Simulation summary

stannite-type Cu2Se4SiZn by r2SCAN + spin-orbit coupling (remark: The undoped crystal's own electrons and holes change the coefficient by 10 μV/K or more up to 10¹⁸ per cm³ at 900 K, and the second set's often at heavier doping and lower temperature too. Those values hang on the gap, and on giving electrons and holes the same relaxation time. r2SCAN usually makes a gap too narrow. HSE06 gives these bands a gap of 1.50 eV) → intrinsic carrier concentration at 600 K 1.2e+16 cm⁻³, intrinsic carrier concentration at 900 K 3.3e+17 cm⁻³
Ca2InN (Cmcm) by r2SCAN → ρ (I ∥ a) at 300 K 66 micro-ohm cm, ρb(300 K) 3000 micro-ohm cm, ρc(300 K) 73 micro-ohm cm
Mo2Te6W (P3m1) by r2SCAN and r2SCAN+rVV10 → largest component of the Pockels tensor 0.36 pm/V, largest EO figure of merit n³r 8.76 pm/V, maximum electro-optic figure of merit n³r/ε (ε along the field) 0.93 pm/V
B2Mg2Rh5Ti (P4/mbm) by r2SCAN → plasma energy ħω_p 3.6 eV, r.m.s. band velocity at the Fermi level 0.55 ×10⁶ m/s, D(EF) including both spins 0.21 per eV per atom, Eliashberg coupling constant λ 0.17, electron–phonon transport coupling constant λtr 0.16, phonon energy ħω where cumulative λtr(ω) reaches λtr/2 20 meV
Al2CS (I-42d) by r2SCAN → ω_max 853 cm⁻¹, highest zone-centre LO frequency 853 cm⁻¹, mean vibrational frequency 404 cm⁻¹, Debye temperature from the mean phonon frequency 774 K, largest gap in the vibrational density of states (VDOS) 141 cm⁻¹, vibrational zero-point energy 75.1 meV atom⁻¹
layered perovskite LaLiO4Ti by r2SCAN → static k value 24.7
IrBiP (P21/c), at 600 K by r2SCAN → phonon thermal conductivity 10 W m⁻¹ K⁻¹, lattice thermal conductivity without isotope scattering 10 W m⁻¹ K⁻¹, κ_lat (grain size 100 nm) 5.6 W m⁻¹ K⁻¹, lattice thermal diffusivity 5.0 mm²/s, CV 2.03 MJ/(m³ K), heat-capacity-weighted anharmonic linewidth-to-frequency ratio in percent 1.1
Bi2Mg4O9 (P-3c1) by r2SCAN → specific heat cv at 298 K 0.433 J/g·K
O9Pb3TiZr2 (P3m1) by r2SCAN → no 2.452, refractive index for polarisation parallel to the c-axis 2.368
Ba3ZnIrO6 (C2/c) by r2SCAN → mean vibrational wavenumber of the Ba sublattice 107 cm⁻¹, mean vibrational wavenumber of the Zn sublattice 144 cm⁻¹, mean vibrational wavenumber of the Ir sublattice 183 cm⁻¹, mean vibrational wavenumber of the O sublattice 362 cm⁻¹
O12WY6 (R-3), conduction electrons by HSE06 + spin-orbit coupling (remark: The electrons are so heavy that they may hop rather than move in bands, which the calculation assumes) → Seebeck coefficient at 300 K and a carrier concentration of 1e+18 cm⁻³ -746 uV/K, Seebeck coefficient at 300 K and a carrier concentration of 1e+19 cm⁻³ -548 uV/K, Seebeck coefficient at 300 K and a carrier concentration of 1e+20 cm⁻³ -348 uV/K, Seebeck coefficient at 300 K and a carrier concentration of 1e+21 cm⁻³ -141 uV/K
LaSeCl (Pnma) by r2SCAN+rVV10 and r2SCAN → wavenumber ν̃ of the most intense IR line 128 cm⁻¹, infrared intensity IIR of the strongest IR-active phonon 242 km/mol, total infrared absorption intensity 872 km/mol, maximum polar-mode LO frequency ωLO 261 cm⁻¹
CrGdO6Te (P-31c) by r2SCAN+U → one-dimensional rms displacement of Gd atoms at 298 K 0.069 Å, one-dimensional rms displacement of Cr atoms at 298 K 0.060 Å, one-dimensional rms displacement of Te atoms at 298 K 0.055 Å, one-dimensional rms displacement of O atoms at 298 K 0.078 Å
monoclinic CoO6Sr2W, at 600 kelvin by r2SCAN+U → phonon thermal conductivity along the a axis 2.0 W m⁻¹ K⁻¹, lattice thermal conductivity κl in the b direction 1.9 W m⁻¹ K⁻¹, lattice thermal conductivity along [001] 2.0 W m⁻¹ K⁻¹
CdDy2Ge2 (P4/mbm) by HSE06 → thermoelectric power of the undoped crystal at 300 K with density-of-states scattering 0 uV/K, thermoelectric power of the undoped crystal at 600 K with density-of-states scattering -1 uV/K, thermoelectric power of the undoped crystal at 900 K with density-of-states scattering 0 uV/K
Na5O6Pu (C2/m) by r2SCAN → average on-site IFC (Na) 66 N/m, average on-site IFC (Pu) 822 N/m, average on-site IFC (O) 156 N/m
As4BeSn2Zn (I-4), p-type conduction by r2SCAN + spin-orbit coupling (remark: The undoped crystal's own electrons and holes change the coefficient by 10 μV/K or more up to 10¹⁸ per cm³ at 900 K, and the second set's often at heavier doping and lower temperature too. Those values hang on the gap, and on giving electrons and holes the same relaxation time. r2SCAN usually makes a gap too narrow. HSE06 gives these bands a gap of 1.09 eV) → peak thermoelectric power factor per relaxation time at 300 K for a thermopower magnitude of 100 μV/K or more 6.2 ×10¹⁰ W/(m K² s), peak thermoelectric power factor per relaxation time at 600 K for a thermopower magnitude of 100 μV/K or more 27 ×10¹⁰ W/(m K² s)
Zn(NH3)CO3 (Pna2_1) by r2SCAN+rVV10 (remark: without LO-TO splitting) → maximum zone-center phonon frequency (no LO-TO splitting) 3496 cm⁻¹
Cl8Hg2PdTl2 (C2/m) by r2SCAN+rVV10 → phonon free energy at 50 K 22 meV atom⁻¹, phonon free energy at 100 K 13 meV atom⁻¹, phonon free energy at 200 K -17 meV atom⁻¹, phonon free energy at 298 K -58 meV atom⁻¹, phonon free energy at 600 K -229 meV atom⁻¹, phonon free energy at 1000 K -515 meV atom⁻¹
Na2O3Pt (Fddd), at 300 kelvin by r2SCAN → cubic anharmonicity of the forces at classical thermal amplitudes as a percentage of the harmonic term 16, % of heat-carrying phonon scattering from 4ph processes 8, percentage of κ_lat carried by phonon coherences 4
orthorhombic Dy2O5Ti by r2SCAN (remark: 4f levels left out) → energy above the ground-state hull 0.0 meV atom⁻¹, ρ 7.04 g cm⁻³
NiO6P2 (C2/c) by r2SCAN+U → cell volume per atom 11.6 A^3/atom
CoF4K2 (C2/m) by r2SCAN+U → calculated band gap 3.88 eV
Al2Ca5Sb6 (Pbam) by r2SCAN+rVV10 (remark: without LO-TO splitting) → maximum zone-center phonon frequency (no LO-TO splitting) 314 cm⁻¹